{"compound": "VFeIrAl", "space_group": "F-43m", "method": "r2SCAN", "3p orbital population per Al atom (occupied states)": 2.6, "Al 3p-band center vs. E_F (occupied states) [eV]": -4.12}
{"compound": "Ca2PtAu", "space_group": "Amm2", "method": "r2SCAN", "Pt–Au nearest-neighbor distance [angstrom]": 2.80, "Ca–Pt nearest-neighbor distance [angstrom]": 3.01, "Ca–Au nearest-neighbor distance [angstrom]": 3.04}
{"compound": "GdYZn2As2O2", "space_group": "P4mm", "method": "r2SCAN", "calculated energy gap [eV]": 1.5}
{"compound": "Cu2ZnGeTe4", "space_group": "I-4", "method": "r2SCAN+rVV10", "N(E_F) [per eV per atom]": 0.013}
{"compound": "SrInSi", "space_group": "P6_3/mmc", "method": "r2SCAN", "mean interband ε″ (800–2500 nm)": 13}
{"compound": "Ba2Pt3AgIn4", "space_group": "P-4m2", "method": "r2SCAN", "5s orbital population per In atom (occupied states)": 1.4, "In 5s-band center vs. E_F (occupied states) [eV]": -5.57, "5p orbital population per In atom (occupied states)": 2.2, "In 5p-band center vs. E_F (occupied states) [eV]": -2.77}
{"compound": "SrCaZn2F8", "space_group": "I-4", "method": "HSE06", "calculated energy gap [eV]": 7.6}
{"compound": "Ca3Mg2Al9", "space_group": "Immm", "method": "r2SCAN", "400–700 nm absorption cross section per volume of a sphere in water in the small-particle limit [μm²/μm³]": 9.6, "700–1350 nm absorption cross section per volume of a sphere in water in the small-particle limit [μm²/μm³]": 4.6}
{"compound": "C13H13N3O3", "space_group": "P-1", "method": "HSE06", "calculated energy gap [eV]": 2.0}
{"compound": "Li3Mg2PuO6", "space_group": "C2/m", "method": "r2SCAN", "effective mass of holes in the b direction [m_e]": 8.9, "m_h* at 14° from [101] [m_e]": 8.9, "m_h* at 15° from [10−1] [m_e]": 40}
{"compound": "Ca5Al5Sn", "space_group": "P-6m2", "method": "r2SCAN", "Al–Al nearest-neighbor distance [angstrom]": 2.68, "Ca–Al nearest-neighbor distance [angstrom]": 3.07, "Ca–Sn nearest-neighbor distance [angstrom]": 3.21}
{"compound": "Hf2Zr4C3P3", "space_group": "C2/c", "method": "r2SCAN", "E_form [eV atom⁻¹]": -1.2}